Co4Ni4Si3Ge (Pm) was studied in HSE06, where its energy of formation equals -0.21 eV per atom.
In2Zr4N (I41/amd) was studied in r2SCAN, where its energy of formation equals -0.84 eV per atom.
ordered Ga0.6Al0.4As (C2/m) was studied in PET-MAD-S 1.6 (machine-learned potential), where its energy of formation equals -0.12 eV per atom.
LiPtCaSr (Cm) was studied in r2SCAN, where its energy of formation equals -0.53 eV per atom.
strontium trisulfide (Aea2) was studied in HSE06 (remark: doubtful: it includes the strain energy of another functional's geometry), where its energy of formation equals -1.11 eV per atom.
BiBaS2F (P4/nmm) was studied in PET-MAD-S 1.6+D3(BJ) (machine-learned potential), where its energy of formation equals -2.07 eV per atom.
FeCuIr4Al8 (Pmmm) was studied in OFR2 (remark: doubtful: it includes the strain energy of another functional's geometry), where its energy of formation equals -0.63 eV per atom.
Within PBEsol, ScTi4Rh5 (P4/mmm) is found to have an energy of formation of -0.79 eV per atom.
Within r2SCAN, ordered Cs2Te0.5Se2.5 (Cm) is found to have an energy of formation of -1.01 eV per atom.
Within HSE06, Al3NbTi2 (Cmmm) (remark: doubtful: it includes the strain energy of another functional's geometry) is found to have an energy of formation of -0.45 eV per atom.
YNa2KBrCl5 (P1) was studied in LDA (remark: doubtful: it includes the strain energy of another functional's geometry), where its energy of formation equals -2.16 eV per atom.
Sr2LaMg3Pd6Hg3 (F222) was studied in HSE06 (remark: doubtful: it includes the strain energy of another functional's geometry), where its energy of formation equals -0.68 eV per atom.